First-principles data

crystal, method, shortest distance across [Å], interface dipole [eV]
Cmcm LaRh(010) on F-43m ZrCoBi(100), r2SCAN+rVV10, 2.60, -0.76